Computed values

[r2SCAN meta-GGA] Au2Ga2ScY(11-20) surface (P-3m1, no. 164), 4.4-Å-thick slab: surface energy γ = 1.41 J m⁻²
[MS2] Nb2MoWSe8 (Pm): N(E) within ~0.4 eV of E_F = 0.402 states/eV per atom
[AM05] Mo2GaC MAX phase (P63/mmc), Zn substituting for Ga, 1 in 8 (remark: doubtful: it includes the strain energy of another functional's geometry): ΔE_sub = 0.42 eV
[MS-B86bl] CoGe2Pt (P2_1/m, no. 11), V_Ge⁰ (6-fold site), calculated in a cell of 32 atoms: N(E) within ~0.4 eV of E_F = 0.425 states/eV per atom
[TM] AgAl4Co2Ni (Cmmm, no. 65): N(E) within ~0.4 eV of E_F = 0.478 states/eV per atom
[HSE12s] AsB3In3P5 (P3m1, no. 156): N(E) within ~0.4 eV of E_F = 0.038 states/eV per atom
[HSE06 hybrid DFT] Pb6Se5Te (P-3m1): calculated width of the largest electronic gap close to E_F = 0.887 eV, calculated energy gap between occupied and unoccupied states = 0.887 eV
[r²SCAN+rVV10] Al11LaMn (P-1, no. 2), Hg_Al (next to 10 Al), 1 in every 22 substituted: ΔE_sub = 0.58 eV